Computed values

compound & space group & system & method & remark & surface energy γ [J/m²] \\
\hline
zirconium nitride & P6$_{3}$/mmc, no. 194 & (10-12) facet & DFT (PBEsol) & - & 2.20 \\
Mg2Ag6Ga3 & P-1 & (1-22) surface & r2SCAN meta-GGA & perhaps lowered by a distortion & 0.82 \\